Computed values

We ran r2SCAN, with independent particles on Tb3Ir3Ga8 in Immm, orthorhombic and found that its film's extinction coefficient k at 365 nm is 2.78 and its film's refractive index n at 365 nm is 2.86. When Sm5Ru2 in C2/c is calculated with r2SCAN, with independent particles, the film's extinction coefficient k at 365 nm is 3.21 and the film's refractive index n at 365 nm is 2.16.